First-principles data

crystal; space group; functional; calculated band gap [eV]
CaGaSiN₃; Cc; HSE06 hybrid DFT; 4.80